{"compound": "Tl2GeAs2S6", "space_group": "P-3", "method": "r2SCAN+rVV10", "valence-band hole effective mass within the ab plane [mₑ]": 0.91, "hole effective mass along the c axis [mₑ]": 2.1}
{"compound": "CsCaPuF6", "space_group": "Imma", "method": "r2SCAN+U", "5p orbital population per Cs atom (occupied states)": 6.0, "occupied Cs 5p band center relative to the valence band maximum [eV]": -9.33, "6d orbital population per Pu atom (occupied states)": 0.9, "occupied Pu 6d band center relative to the valence band maximum [eV]": -5.93, "5f orbital population per Pu atom (occupied states)": 5.2, "occupied Pu 5f band center relative to the valence band maximum [eV]": -0.65}
{"compound": "In5Sn3", "space_group": "P4/mmm", "method": "r²SCAN", "density of states at the Fermi level with spin-orbit coupling [per eV per atom]": 0.46}
{"compound": "Sr2Rh3AuSn4", "space_group": "P-4m2", "method": "r²SCAN", "unscreened Drude ħω_p [eV]": 4.23, "smallest eigenvalue of the unscreened plasma frequency tensor [eV]": 2.78, "energy of the lowest plasmon mode [eV]": 11.83, "localised surface plasmon Q factor (−ε1/ε2) for 633 nm light": 0.55, "solar absorptance αs (opaque) [%]": 36, "luminous transmittance of a 10 nm thick film [%]": 40}